Calculated properties

LiGaS$_2$ (lithium gallium disulfide) (I$\bar{4}$2d); r2SCANh; formation energy -1.17 eV/atom
BaHfWO$_6$ (Pnnm); DFT (r2SCAN); formation energy -3.12 eV/atom